compound; functional; remark; result
amorphous Y0.9Ti0.1O1.55 on GaN; r2SCAN with hybrid band edges; "a learned potential made the glass; this method failed a lab check: barrier for electrons"; conduction-band offset ΔEc (Y0.9Ti0.1O1.55 minus GaN) 1.594 eV
Dy/β-Ga2O3(001) metal-semiconductor junction; r2SCAN with HSE06 band edges; "this method failed its lab check; 4f levels left out"; "Schottky barrier height for electrons -0.06 eV; Schottky barrier height for holes 4.25 eV"